Calculated properties

- isolated Be⁰–Re⁰ atom pair, lowest electronic state found, relative to the separate atoms: scalar-relativistic CCSD(T) (remark: not checked against measurements; lacks spin-orbit coupling, which matters here) E_int at R = 1.3 Å 9.853 eV, E_int at R = 1.4 Å 6.337 eV, E_int at R = 1.5 Å 3.962 eV, E_int at R = 1.6 Å 2.382 eV, E_int at R = 1.8 Å 0.823 eV, E_int at R = 2 Å 0.239 eV